Within ωB97X-D3(BJ), gaseous Nb(CF3)Cl4⁺ (doublet, cation of: tetrachloro(trifluoromethyl)niobium) is found to have a Hirshfeld charge on Nb of 0.80 e, a Hirshfeld partial charge of the trifluoromethyl (CF₃) ligand of 0.14 e, a Hirshfeld net atomic charge on each chlorine of 0.01 e, a Hirshfeld atomic spin population of niobium of 0.07, a Hirshfeld-integrated spin density ρs on the trifluoromethyl group of 0.82 and a Hirshfeld spin population per Cl atom of 0.03.